Simulation summary

| Compound | Space group | System | Theory | Remark | Result |
|---|---|---|---|---|---|
| amorphous Ga-Zn oxide (Ga:Zn = 2:1) | - | O atom (bonded to 3 Ga; 3.20 Å from the defect) at interstitial H (charge -1; as H on metal; nearest metals Ga at 1.6 Å, Ga at 2.7 Å, Zn at 2.8 Å, Zn at 3.0 Å and Ga at 3.0 Å) | HSE06 on r²SCAN geometries | such values missed their lab check; a learned potential made the glass; usually not the lowest form at this charge; includes a lasting rearrangement of the glass | quadrupole coupling C_Q of ¹⁷O 6.24 MHz |
| substitutional Co on Si sites at the (113) twin boundary of C54-TiSi2 | - | substituted atom: Si, distance to boundary plane: 2.1 Å, area per solute: 0.72 nm², axis convention: a < b < c | r²SCAN | not checked against measurements | segregation energy from a substitutional site in bulk TiSi2 (negative if bound) -0.59 eV |
| bare Rh(111) | - | band of the symmetric Rh-C stretch of CH bonded to two C and Rh (mixed with the skeletal bend at CH bonded to two C and Rh; 2 modes per cell) at the reacting site before the step C5H5* + H* → CpH (earlier: CpH dissociates at a bond to H), 1.0 nm² cell | GGA-PBEsol | - | mean length of the stretching bonds 2.165 Å |
| an O vacancy with added H near the interface of amorphous ZrO2 on amorphous Al2O3 | - | 0.1 Å into the amorphous Al2O3 from interface 1 | r²SCAN | one site in one model; the defect moves or rebonds away from this site; not checked against measurements | binding energy (positive if bound) relative to a free H atom (Fermi level at the CBM of amorphous ZrO2) 2.86 eV |
| rutile GeO2 | P42/mnm | Al on Ge's site next to Ga on Ge's site, charge -1, spin 1/2, about Cs symmetry, nucleus: O with 2 Ge at 1.86 to 1.87 Å and 1 Al at 1.88 Å, 2.67 Å from the atom with the most spin, mean of 2 alike | HSE | - | isotropic ¹⁷O hyperfine coupling a -2.95 MHz; axial ¹⁷O hyperfine coupling b (A∥ = a + 2b) -4.22 MHz; quadrupole coupling eQVzz/h of ¹⁷O 6.36 MHz; field-gradient asymmetry η 0.71; net spin on the atom (in its Voronoi cell) 0.021 electrons; net s spin on the atom (in its PAW sphere) 0.001 electrons |
| Si(100)-(2×1), with one OH and one H on each dimer, and every OH on the same side of the row | - | O atom (in a molecule with no bond to the surface; bonded to H and S; donating an H bond to O) of intact adsorbed MeSO3H, coverage 0.85 per nm² | HSE06 ΔSCF on r²SCAN+rVV10 geometries | not checked against measurements; the surface is metastable, as it has a lower form; at best metastable, as a reacted form is lower | core-level O 1s binding-energy shift (relative to O bonded to H and S in gaseous MeSO3H) -2.12 eV |
| the reaction Al(acac)(CH3)2* → Al(acac)(CH3)* + CH3* on Mo(111) | - | acac: acetylacetonate | harmonic transition-state theory on RPBE//rev-vdW-DF2 | - | log10 of the forward rate constant in s⁻¹ (200 °C) 8.0; log10 of the forward rate constant in s⁻¹ (300 °C) 9.0; log10 of the forward rate constant in s⁻¹ (400 °C) 9.7; log10 of the reaction probability per collision from the gas (300 °C) -1.0 |
| V_O at the 180° (010) domain wall in orthorhombic Pca2_1 HfO2 | - | with the tetragonal pattern kept and the polar layers in register, at -2% biaxial strain across the polar axis, charge 0, defect at (0.25, 0.75, 0.25) of the non-polar parent's cell, 3-fold O site, one defect per 52 Å² of wall | r²SCAN+rVV10 | not checked against measurements | binding energy to the wall (positive if they attract) 0.068 eV; size of its energy difference between the two domains 0.000 eV |
| MgO(111) bearing 13.1 bridging OH per nm² | - | band of the Mo-O stretch of O bonded to three Mg and Mo (mixed with the symmetric Mg-O stretch of O bonded to three Mg and Mo; skeletal bend at Mg bonded to six O; one mode per cell) at the reacting site after the step O-H* + MoO2Cl2 → O-MoO2Cl* + HCl, cell area 0.9 nm² | r²SCAN+rVV10 | the product may have lower forms | mean length of the stretching bonds 1.851 Å; Cartesian force constant between the bond's two atoms (along the bond) 22.1 eV/Å²; share of the named motion in the band 40 % |
| Al3 As4 In1 | P-43m | substitutional iron impurity at the aluminum site (FeAl), ordered alloy | HSE | this method missed its lab check on levels | zero phonon line (electron capture at charge 0) 1.50 eV; relaxation energy (electron capture at charge 0) 0.12 eV; emission peak if radiative (electron capture at charge 0) 1.38 eV; emission width at 300 K (electron capture at charge 0) 0.19 eV |
| amorphous InGaZnO4 with a surface OH density of 6.9 nm⁻² | - | surface O atom (bonded to Ga and In, and to Sn of the adsorbate; 0.4 Å below the adsorbate-free surface's top heavy atom) beside the adsorbed product of the step O-Sn(iPr)(NMe2)2* + H2O → O-Sn(iPr)(NMe2)(OH)* + HNMe2 (earlier: Sn(iPr)(NMe2)3 binds at O-H and loses NMe2 as HNMe2), adsorption density 0.86 nm⁻² | r²SCAN ΔSCF on r²SCAN+rVV10 geometries | its lab check passed, but had no case like this; one small patch, and a learned potential made the glass; the surface is metastable, as it has a lower form; the product may have lower forms | core-level O 1s binding energy (from the vacuum level of the adsorbate-free surface, calibrated to one measured line) 534.86 eV; core-level O 1s binding-energy shift (relative to the substrate's own line) 0.31 eV; initial-state part of the O 1s shift (relative to the substrate's own line) 0.09 eV; final-state (screening) part of the O 1s shift (relative to the substrate's own line) 0.22 eV |
| clean β-Si3N4(10-10) surface | - | surface Si atom (bonded to 3 N, and to C of the adsorbate; 0.4 Å above the adsorbate-free surface's top heavy atom) beside intact adsorbed acetic acid, adsorption density 0.76 nm⁻² | HSE06 ΔSCF on r²SCAN+rVV10 geometries | its lab check passed, but had no case like this; at best metastable, as a reacted form is lower; a bond of the surface opens | core-level Si 2p3/2 binding energy (from the vacuum level of the adsorbate-free surface, calibrated to one measured line) 107.12 eV; core-level Si 2p3/2 binding-energy shift (relative to the substrate's own line) -0.31 eV |
| C-type Y2O3 | - | vacancy-hydrogen pair (Vac(O)–H(i)), charge -1, C1 symmetry, atom: the defect's H, with 4 Y and 6 O as neighbours | r²SCAN | - | on-site force constant (stiffest axis, with all other atoms held) 4.69 eV/Å²; on-site force constant (middle axis, with all other atoms held) 4.57 eV/Å²; on-site force constant (softest axis, with all other atoms held) 3.73 eV/Å²; harmonic zero-point energy with H less that with D 58 meV |
| elementary step Ru(chd)(CO)3(ads) → Ru(cyclo[CH2CHCHCHCHCH])(CO)3(ads) + H(ads) on CO-precovered Ru(10-15) (5.9 CO/nm²) | - | 1.69 nm² cell, chd: 1,3-cyclohexadiene | harmonic transition-state theory on rev-vdW-DF2 | this method missed its lab check on clean surfaces' barriers; the barrier may be far too high, as the path may not begin at the reactant's lowest pose | log10 of the forward rate constant in s⁻¹ (200 °C) -1.9; log10 of the forward rate constant in s⁻¹ (300 °C) 0.8; log10 of the forward rate constant in s⁻¹ (400 °C) 2.7 |
| cubic GaAs | - | copper-lithium pair (Cu(Ga)–Li(i)), most stable geometry for each charge state | HSE | - | relaxation volume (charge 0) 1.5 Å³; slope of the formation energy with tensile biaxial strain in the (001) plane (charge 0, minimum over orientations) -12 meV/%; slope of the formation energy with tensile biaxial strain in the (001) plane (charge 0, maximum over orientations) 1 meV/%; slope of the formation energy with tensile strain under uniaxial stress along [110] (charge 0, minimum over orientations) -26 meV/%; slope of the formation energy with tensile strain under uniaxial stress along [110] (charge 0, maximum over orientations) 24 meV/% |
| aqueous species Cd(C2H7NO)2(H2O)2²⁺ | - | distorted octahedral, singlet, ligand bound by 2 alcohol OH and 2 amine N, protonated at coordinated alcohol O ×2; ligand, in any protonation state: ethanolamine | ωB97M-V/SMD//B3LYP-D4 with no outer waters | - | HOMO energy -10.334 eV; LUMO energy (may be a diffuse state) 0.519 eV; continuum solvation energy -794.8 kJ/mol; dipole moment (about the center of mass) 3.41 D |